Computed values

1T'-TaTe2, relaxed using the r2SCAN functional, b the shortest axis and a the longest by PBEsol + Boltzmann transport with a constant mean free path (remark: the same calculation in r2SCAN missed its lab check; without dispersion, so weakly bound layers or chains may lie too far apart; so anisotropic that a polycrystal's value can lie far from the mean) → 295 K ordinary Hall coeff. (low field, avg. over directions, − for electrons, + for holes) -3.68 ×10⁻¹⁰ m³/C
the gas-phase dissociative ionization e⁻ + WMe → W⁺ + CH3 + 2 e⁻ by PBE0-D3(BJ)//ωB97X-D3(BJ) (remark: not checked against measurements) → 0 K thermochemical limit for the reaction 10.46 eV
TiN (112) [Fm-3m], unreconstructed, vicinal to N-terminated (111), second most stable step-edge termination (PBEsol, mid-range chemical potentials), lowest-coordinated atom 3-fold Ti, deficit of 1.3 N atoms per period relative to bulk plus terraces by RPBE on rescaled PBEsol geometries (remark: not checked against measurements; a single point with large forces left, so relaxing it would change the energy) → surface formation energy (chemical potentials midway between the pure elements' limits) 2.4 J m-2
CH3CH(CH3)NCCH2/CoSi2(111) (Si-terminated) by detailed balance with unit sticking on r2SCAN+rVV10//rev-vdW-DF2 (remark: the same calculation in rev-vdW-DF2 missed its lab check on binding energies) → base-10 logarithm of the desorption rate constant in s⁻¹ at 200 °C -10.0, base-10 logarithm of the desorption rate constant in s⁻¹ at 300 °C -4.9, base-10 logarithm of the desorption rate constant in s⁻¹ at 400 °C -1.3
first transition state in the aqueous oxidation of the Si-Si bond of SiH(OH)-SiH2 in the ring SiH(OH)(SiH2)4 (a cluster model of amorphous silicon) by H2O2, 3 further explicit waters, etchant at 1 mol/L, multistep oxidation; at this point: Si-O forms and 3 H transfers by B3LYP-D4/C-PCM → r(Si–Si_leaving) 2.351 Å, modulus of the imaginary frequency ω_i 562 1/cm, length of the forming Si–O bond 1.878 Å, entering group–reaction centre–leaving group angle 97 deg
O vacancy with 2 La in place of 2 Hf beside it near the interface of monoclinic HfO2(001) on amorphous SiO2, distance to interface 1 = 0.7 Å, in m-HfO2 by HSE06 (remark: one site in one model; this method missed its lab check) → isotropic 139La hyperfine splitting constant of the atom bearing the most spin density, in the -1 charge state 631.2 MHz
Cl⁻ formation from gaseous Si2Cl6 by electron-induced ion-pair dissociation, leaving Si(SiCl3)Cl2⁺ by PBE0-D3(BJ)//ωB97X-D3(BJ) (remark: not checked against measurements) → 0 K thermochemical limit for the reaction 8.58 eV
hydrogen transfer from adsorbed NH3 to the Si-terminated TiSi(210) surface (b < c < a setting) to form adsorbed NH2 by harmonic transition-state theory on rev-vdW-DF2 (remark: this method missed its lab check on barriers) → log10 k_fwd (s⁻¹) at 200 °C 0.9, log10 k_fwd (s⁻¹) at 300 °C 3.0, log10 k_fwd (s⁻¹) at 400 °C 4.4, log₁₀(k_−1/s⁻¹), reverse step, per site with θ = 1 for each reacting adsorbate, T = 300 °C 5.0, base-10 logarithm of the reactive sticking coefficient at 300 °C -2.6
gas-phase dissociative electron attachment e⁻ + SbH2(OMe) → SbH(OMe) + H⁻ by CCSD(T)//ωB97X-D3(BJ) (remark: not checked against measurements) → 0 K thermochemical limit for the reaction 2.03 eV
a-InGaZnO4 (low density, 4.75 g/cc), O atom (bonded to 2 Ga and 1 Zn; 2.99 Å from the defect) at an O vacancy holding one H (charge -1; as H on metal; the missing O was bonded to 1 In, 1 Ga and 1 Zn; nearest metals In at 2.0 Å, Zn at 2.0 Å, Ga at 2.0 Å, Ga at 3.0 Å and Zn at 3.7 Å) by HSE06 on r2SCAN geometries (remark: such values missed their lab check; a learned potential made the glass; it may ionize in a larger cell; metals trap two of the electrons, and in HSE06 such forms are almost never as stable as charge +1) → ¹⁷O quadrupole coupling C_Q (eQV_zz/h) 5.24 MHz
substitutional N at the O site in a-InGaZnO with In:Ga:Zn = 1:3:2, threefold O site in the pristine host with Ga at 1.87 Å and In at 2.07 and 2.07 Å, E_F = E_C, ½N2 and ½O2 as references by DD-PBE0 (remark: a learned potential made the glass; not checked against measurements, and a related check on crystals missed; a single hole may be bound too weakly; one site in one model) → energy of formation for charge state 0 4.62 eV
gaseous VBr4 by PBE0-D3(BJ) → V-Br bond length (central atom to ligand) 2.273 Å, intrinsic atomic orbital partial charge on the central vanadium 1.04 e, QTAIM charge on the central V 1.70 e
amorphous Ga2O3, O atom (of a hydroxyl; neighbours Ga at 1.86 Å (which has 4 O), Ga at 1.96 Å (5 O); H at 0.994 Å; 0.99 Å from the defect) at interstitial H (charge +1; as a hydroxyl; nearest metals Ga at 2.4 Å, Ga at 2.5 Å, Ga at 2.6 Å, Ga at 2.7 Å and Ga at 3.2 Å) by HSE06 ΔSCF on r2SCAN geometries (remark: a learned potential made the glass; without the cell's charged background, about 0.2 eV higher per unit of positive charge) → O 1s chemical shift in binding energy, referenced to the average of all O sites in the defect-free film 1.45 eV
amorphous TiO2 with 4.1×10¹⁴ OH/cm², reaction O-H* + Mo(cht)(CO)3 → O-Mo(CO)3(cht·H)* (Mo(cht)(CO)3 = tricarbonyl(cycloheptatriene)molybdenum), 1.46 nm² supercell, gas pressure 10 Pa by transition-state theory on optB88-vdW//r2SCAN+rVV10 (remark: r2SCAN+rVV10 missed its lab check on sticking probabilities; one patch of a glass that a learned potential made) → Arrhenius activation energy of the reaction from the adsorbed state at 250 °C 0.64 eV, log10 k_fwd (k_fwd in s⁻¹, adsorbed reactant) at 250 °C 5.6, log10 of the reverse rate constant in s⁻¹ at 250 °C 7.6, log10 of the site-normalized forward reaction rate in s⁻¹ at 250 °C, treating the reaction as irreversible 1.7
amorphous indium gallium zinc oxide with an atomic ratio of In:Ga:Zn = 1:3:6, Zn atom (bonded to 4 O at 1.91 to 2.05 Å), non-defective cell, melt-quench realization 3 by r2SCAN (remark: such values missed their lab check; a learned potential made the glass) → zinc-67 quadrupolar coupling C_Q 18.8 MHz, η_Q 0.73
α-cristobalite SiO2(101) with 4.9 single silanols per nm², surface O atom (bonded to H and Si, and to Hf of the adsorbate; donating an H bond to O; 0.1 Å below the adsorbate-free surface's top heavy atom) beside the adsorbed product of the step O-HfI3* + H2O → O-HfI2(OH)* + HI (earlier: HfI4 binds at O-H and loses I as HI), coverage 0.61 per nm² by HSE06 ΔSCF on r2SCAN+rVV10 geometries (remark: its lab check passed, but had no case like this; the product may have lower forms) → BE(O 1s) relative to E_vac of the surface prior to adsorption (single-line experimental calibration) 539.39 eV, O 1s BE shift from the substrate signal 1.44 eV
HF adsorbate on hydroxylated hexagonal wurtzite ZnO(10-10) with surface densities of 3.0 nm⁻² terminal OH, 3.0 nm⁻² bridging OH and 3.0 nm⁻² H2O, coverage 0.75 per nm², reacted: split into F (unbound) and H (on O), 1 F-H bond opened by HSE06-D3//r2SCAN+rVV10 (remark: not checked against measurements; other products may be lower) → energy change on reactive adsorption of the gas-phase molecule (negative if exothermic) -0.88 eV
the reaction C2H5* + O* → C2H4* + OH* on W(110) by r2SCAN+rVV10//rev-vdW-DF2 (remark: the same calculation in rev-vdW-DF2 missed its lab check) → barrier height from the separately adsorbed reactants 1.35 eV
gas-phase reaction MoOF4 + Si(NH2)(OSiH3)3 → Mo(OSi(OSiH3)3)(NH2)F4, second reactant: a molecular model of an amino group on oxide; surface modeled: silicon oxynitride by PW6B95-D3(BJ)//ωB97X-D3(BJ) (remark: not checked against measurements) → 298 K activation enthalpy for the singlet channel measured from the separated-reactant asymptote 79.3 kJ/mol
clean (0001) surface of ruthenium, reaction HfCl4 → HfCl3* + Cl* at a full inhibitor layer of butanal (bound by butanal → C4H7O* + ½ H2; 3.8 per nm²), less one molecule per cell,, surface cell area 1.57 nm² by r2SCAN+rVV10 (remark: not checked against measurements; from a constrained structure, not a true saddle; the inhibitors move aside, over an unknown barrier) → transition-state energy referenced to the reactants at infinite separation -2.37 eV, ΔE‡ (from the adsorbed state) 0.21 eV, ΔE_TS = E_TS(with inhibitor) − E_TS(without inhibitor), best site on each surface 0.44 eV
MoBr4 on tetragonal MoSi2(112) with Si termination by rev-vdW-DF2 (remark: this method missed its lab check) → ΔE_ads (negative for stable adsorption) -2.99 eV, formation energy with Mo(s), HBr(g) and H2(g) as reference states -3.81 eV
W2NiP3 [C2/m], relaxed using the r2SCAN functional, b the shortest axis and a the longest by r2SCAN + SOC + Boltzmann transport with a constant relaxation time (remark: the same calculation in r2SCAN missed its lab check on Hall coefficients for a constant mean free path) → 295 K ordinary Hall coeff. (low field, avg. over directions, − for electrons, + for holes) -1.37 ×10⁻¹⁰ m³/C
Ti5Si3 [P63/mcm] by r2SCAN + Boltzmann transport (remark: this method missed its lab check) → ρ_a(373 K), phonon-limited 81.2 μΩ·cm, c-axis phonon-limited resistivity at 373 K 40.2 μΩ·cm, average electrical resistivity over crystal directions at 373 K, phonon scattering only 60.6 μΩ·cm
unsupported (-111) nanosheet comprising 5 cationic layers of m-ZrO2 (P21/c), NH3 adsorbed on both faces, 3 per 44 Å² on each by r2SCAN on r2SCAN+rVV10 geometries (remark: not checked against measurements) → surface formation energy (mean of both faces, relative to the crystal and free NH3 at 0 K) 0.2 J m-2, ΔE vs. bulk m-phase (P21/c) and free NH3 at 0 K 65.8 meV per cation, total-energy change on adsorption per NH3 added to the pristine slab (negative if stabilizing) -0.833 eV
gaseous ZrCp2, name: bis(cyclopentadienyl)zirconium by B2GP-PLYP-D3(BJ)//ωB97X-D3(BJ) (remark: the singlet is spin-contaminated, so the true gap is probably about twice this) → ΔE_elec(singlet − triplet) 0.11 eV
one extra H2O molecule (intact or dissociated into two OH groups) in amorphous In-Ga-Zn-O (In:Ga:Zn = 3:1:2), at a site beside a void where it rests at charge 0 as two hydroxyls, with O bonded to Zn at 1.90 Å, Zn at 1.96 Å, and O bonded to Zn at 1.93 Å, Zn at 2.04 Å, Zn at 2.13 Å by DD-PBE0 (remark: a learned potential made the glass; not checked against measurements, and a related check on crystals missed; one site in one model; includes a lasting rearrangement of the glass) → energy of the hydroxyl pair with respect to the undissociated molecule -1.26 eV
isolated system of one neutral ruthenium atom and one neutral cesium atom, for the lowest-energy unrestricted determinant found by scalar-relativistic Hartree-Fock (remark: unlike r2SCAN's) → N↑ − N↓ at 0.4 Å separation 3, N↑ − N↓ at 0.45 Å separation 3, N↑ − N↓ at 0.6 Å separation 3, N↑ − N↓ at 0.7 Å separation 3, N↑ − N↓ at 2.2 Å separation 3
amorphous indium gallium zinc oxide with an atomic ratio of In:Ga:Zn = 5:1:3, O atom (bonded to 2 In and 3 Zn at 1.96 to 2.37 Å), non-defective cell, melt-quench realization 2 by r2SCAN with semicore states (remark: such values missed their lab check; a learned potential made the glass) → ¹⁷O quadrupole coupling C_Q (eQV_zz/h) 1.30 MHz
I adsorbed on the Ni/Si-terminated NiSi(111) surface with 2.6 preadsorbed Si atoms per nm², supercell area of 1.16 nm² by rev-vdW-DF2 → nearest surface Si distance from adsorbate I 2.51 Å
O at the asymmetric 61.9° grain boundary (1 -5 5)/(-7 -1 1) (Σ17) in bcc Mo, putative ground state, 5.64 solutes/nm² by r2SCAN + Landauer transport (remark: this method missed its lab check on pure metals' clean boundaries; a lower structure may exist) → ΔRA relative to the clean boundary 0.425 fΩ m², area-specific resistance 1.38 fΩ m², R̄ (incident from (1 -5 5) grain) 61.3 %, R̄ (incident from (-7 -1 1) grain) 63.4 %, Landauer conductance per unit area 0.4528 ×10¹⁵ S/m²
RP-type layered perovskite Sr3Ti2O7, (001) film at -2% biaxial strain, space group Ccce by LDA (remark: not checked against measurements) → strain energy referenced to the fully relaxed, stress-free cell 123.6 meV per formula unit, mean of the two in-plane principal stresses (tension taken as positive) -6.1 GPa
free-standing wurtzite (P6_3mc) GaN(11-20) slab with 16 cation layers, pristine surface by r2SCAN+rVV10 (remark: not checked against measurements) → ⟨d_bond⟩ in cation layer 1 from the surface (both faces averaged) 1.869 Å, ⟨d_bond⟩ in cation layer 2 from the surface (both faces averaged) 1.945 Å, ⟨d_bond⟩ in cation layer 3 from the surface (both faces averaged) 1.954 Å, ⟨d_bond⟩ in cation layer 4 from the surface (both faces averaged) 1.947 Å, ⟨d_bond⟩ in cation layer 5 from the surface (both faces averaged) 1.948 Å, ⟨d_bond⟩ in cation layer 6 from the surface (both faces averaged) 1.948 Å